Calculated properties

thermally driven ALD of Cu on Cu(111) with copper 2,4-pentanedionate, Cu(C5H7O2)2, followed by (CH3)3CNH2, doses: 10 Pa for 2 s then 100 Pa for 10 s, with 5 s purges, acac: acetylacetonate by a mean-field microkinetic model on r2SCAN+rVV10//rev-vdW-DF2 (worse than guessing on published processes) (remark: this model missed its lab check; the precursor already loosens a ligand as it lands; the model has no sink for the precursor's carbon, so any that stays limits growth; no growth of Cu; that may be false, as this functional puts deposition too far uphill) → net number of Cu atoms deposited per unit area per cycle at 100 °C 0.00 atoms/nm²